1. SrYF₅ in C2/c, no. 15: HSE06 calculated smallest direct gap 9.49 eV, calculated band gap including spin-orbit coupling 9.48 eV
2. HfAl₂Ge in I4̄m2, no. 119: r2SCAN bulk modulus B 113 GPa
3. Zr₆PtSn in Pm3̄, no. 200, (210) slab: r2SCAN γ_surf 1.7 J m⁻²
4. Sc₂Al in P6₃/mmc, no. 194, (112̄4) slab: r2SCAN+rVV10 work function 3.8 eV
5. ordered Ga₂Ge₀.₅Si₁.₅O₇ in P1, no. 1, nonmagnetic calculation: r2SCAN density 4.40 g/cc, cohesive energy 5.49 eV per atom
6. magnesium iodate in P2₁, no. 4, (100) slab: HSE06, as a correction to r2SCAN (remark: a learned potential puts a cut that couldn't be used 0.09 J/m² lower) HSE06 electron affinity 3.37 eV, HSE06 ionisation potential (IP) for the lowest-energy facet 8.50 eV
7. KTl2CuO2 in Pnnm: r2SCAN+rVV10 elongation of the equilibrium crystal shape 1.34, flatness of the Wulff construction 1.35, surface area fraction of the dominant form on the equilibrium crystal shape 41 %, weighted surface energy γ̄ (Wulff shape) 0.32 J m⁻², E_form (5 nm NP) -0.786 eV per atom, equilibrium morphology sphericity 0.85
8. Y2HfN3 in Immm, neutral N vacancy, N-rich: r2SCAN defect formation enthalpy ΔH_f 4.3 eV